formula; symmetry; system; functional; surface energy [J/m²]
LiTiPt2; Fm-3m; (221) surface; r²SCAN; 1.53